Computed values

GGA-PBEsol run on Sc3AlO6 (space group Cmc21), O-site N (NO) (site 2 of 4), 1 of 24 replaced finished: substitution energy = 5.38 eV
GGA-PBEsol run on Ca2PtGe2 (space group C2/m), Ge-site Sn (SnGe) (4-fold site), 1 of 12 replaced finished: substitution energy = 0.10 eV
r²SCAN+SOC run on Mg2ZrTiN4 (space group P2/m), Zr-site Nb (NbZr), 1 of 4 replaced (remark: doubtful: it includes the strain energy of another functional's geometry) finished: substitution energy = 1.20 eV
optB88-vdW run on Y2Cu6Al (space group P-3m1), Y-site Sc (ScY), 1 of 6 replaced (remark: doubtful: it includes the strain energy of another functional's geometry) finished: substitution energy = 0.27 eV
HSE06 run on LiTl2SbCl6 (space group C2/m), Sb-site Ti (TiSb), 1 of 4 replaced finished: substitution energy = -4.17 eV
vdW-DF run on Cs2GeSb2 (space group C2/c), Ge-site In (InGe), 1 of 6 replaced (remark: doubtful: it includes the strain energy of another functional's geometry) finished: substitution energy = -0.04 eV
r²SCAN run on B2 NiAl, Ni-site vanadium, 1 of 16 replaced finished: substitution energy = 1.86 eV
SevenNet-0 (machine-learned potential) run on HfTi5N4O6 (space group Cm), N-site Si (SiN) (site 1 of 4), 1 of 12 replaced finished: substitution energy = 5.24 eV
GGA-PBEsol run on CdO (space group Fm-3m), O-site As (AsO), 1 of 16 replaced finished: substitution energy = 4.30 eV
HSE06 run on InGa5Al2N8 (space group C222), N-site P (PN) (next to 1 Al, 2 Ga and 1 In), 1 of 16 replaced (remark: doubtful: it includes the strain energy of another functional's geometry) finished: substitution energy = 2.40 eV
GGA-PBEsol run on La2W2O9 (space group P-1), Hf substituting for W (5-fold site), 1 in 4 (remark: doubtful: the cell isn't fully relaxed) finished: substitution energy = 1.42 eV
r²SCAN run on MgGeAs2 (space group I-42d), Ag substituting for Mg, 1 in 10 finished: substitution energy = 2.06 eV
r²SCAN+SOC run on Hf2VCN2 (space group P3m1), Hf-site Ta (Ta_Hf) (next to 6 N), 1 of 8 replaced (remark: doubtful: the cells may differ in a second way, such as a distortion that only some of them made, so their differences needn't come from the stated change) finished: substitution energy = 1.75 eV
GGA-PBEsol run on CoNi3Cu4 (space group P4mm), Cu-site Mg (MgCu) (site 2 of 3), 1 of 16 replaced finished: substitution energy = -0.13 eV
r²SCAN run on Nb3AuN (space group R-3m), Au-site In (InAu), 1 of 7 replaced finished: substitution energy = 0.47 eV
r²SCAN run on W2N (space group P63/mmc), S substituting for N, 1 in 8 finished: substitution energy = 1.90 eV